DFT results

A neutral Hf-on-Ag antisite in HfRh2Ag (P4/mmm) (32-atom cell, from the pure elements) was studied in r²SCAN+SOC, where its formation enthalpy equals -2.22 eV.
PdAg₄Sn (C2/m, no. 12) was studied in r²SCAN+SOC, where its D(E) averaged from about 0.2 eV below to about 0.2 eV above E_F equals 0.300 states/eV per atom.
Within r²SCAN+rVV10, AlB₃N₃As (Pm, no. 6) is found to have a D(E) averaged from about 0.4 eV below to about 0.4 eV above E_F of 0.143 states/eV per atom.
Within GGA-PBEsol, Cr substituting for Al in beta-Al2TiO5 (Cmcm) (25% Cr) is found to have a total spin magnetic moment of the cell of 3 Bohr magnetons and a maximum site-projected spin moment of 2.345 Bohr magnetons.
A (112̄0)-oriented surface of KCuTe (P6̄m2, no. 187) (11.0 Å film) was studied in SevenNet-l3i5 (machine-learned potential), where its specific surface energy equals 0.33 J m-2.
Within r²SCAN, a (101̄0)-oriented surface of Hf₂As (P6̄2m, no. 189) (12.5 Å film) is found to have a mean nearest-neighbour (NN) spacing of 2.730 Å, a geometric slab thickness excluding atomic radii of 10.93 Å and a closest atom–atom distance of 2.651 Å.
Within r²SCAN, the (110) surface of NbRuNiAl (F-43m) (6.4 Å film) is found to have a mean nearest-neighbour (NN) spacing of 2.548 Å, a geometric slab thickness excluding atomic radii of 4.348 Å and a closest atom–atom distance of 2.488 Å.
A (112̄0)-oriented surface of Al₂PSb (R3m, no. 160) (4.1 Å film) was studied in HSEsol, where its computed VBM–CBM gap equals 2.43 eV.
A (110)-oriented surface of Sr₄RhAg₂ (C2/m, no. 12) (13.2 Å film) was studied in SOGGA (remark: doubtful: it includes the strain energy of another functional's geometry), where its specific surface energy equals 0.67 J m-2.
A (100)-oriented surface of Y₄CSn₂ (I4/mmm, no. 139) (11.8 Å film) was studied in HSE06 (remark: doubtful: it includes the strain energy of another functional's geometry), where its specific surface energy equals 1.23 J m-2.
A (100)-oriented surface of CaPt₂GeSi (P4/nmm, no. 129) (12.7 Å film) was studied in rev-vdW-DF2 (remark: doubtful: it includes the strain energy of another functional's geometry), where its specific surface energy equals 1.00 J m-2.
Within GGA-PBEsol, a (101)-oriented surface of Ca₅PdAg₄ (P4/mmm, no. 123) (7.1 Å film) is found to have a D(E) averaged from about 0.2 eV below to about 0.2 eV above E_F of 0.469 states/eV per atom.
Within r²SCAN+D3(BJ), a N substitutional on S (site 1 of 3) in Sc₂Sb₂S₃Se₃ (R3m, no. 160) (1 in 12) is found to have a computed largest gap near E_F of 1.361 eV and a computed gap between the highest occupied and lowest unoccupied levels of 0.000 eV.
Within GGA-PBEsol, a (112̄0)-oriented surface of Zn₄S₃Te (R3m, no. 160) (5.9 Å film) is found to have a computed E_g^dir of 2.010 eV.
A vanadium substitutional on Nb in 2H-NbSe₂ (P6₃/mmc, no. 194) (1 in 8) was studied in LDA, where its D(E) averaged from about 0.4 eV below to about 0.4 eV above E_F equals 0.712 states/eV per atom, its degree of spin polarisation around E_F equals -0.73 %, its total spin magnetic moment of the cell equals 2.115 Bohr magnetons and its maximum site-projected spin moment equals 1.314 Bohr magnetons.
Within GGA-PBEsol, VRuCoGa (P4mm, no. 99) is found to have a K_0 of 213 GPa.